First-principles data

1. Pb₃WS₆ [Fm3̄m]: PET-OMAD-S (machine-learned potential) formation energy -0.08 eV/atom